First-principles data

bare tetragonal SrTiO3(001), TiO2-ended, ordered monolayer of the thiol C10H5F17S (R-SH → RS* + H*, R = 1H,1H,2H,2H-perfluorodecyl, H* on a surface anion), 2.2 molecules/nm², 2 per cell; rev-vdW-DF2 (remark: this kind of calculation missed its lab check); monolayer thickness (from the uncoated surface's top atom to the molecules', not counting H) 10.5 Å